Simulation summary

Task: estimate the HISS result for a Si dangling bond (backed by two Si and one Ge, a centre of the Pb family) with B in place of the Si near the interface of SiO₂/Si₀.₇₅Ge₀.₂₅(001) strained to Si (Si₀.₇₅Ge₀.₂₅ side of interface 1, d = 0.9 Å) (remark: one site in one model; the same calculation in HSE06 missed its lab check).
Answer: (0/-1) charge transition level above the VBM of Si₀.₇₅Ge₀.₂₅ 1.12 eV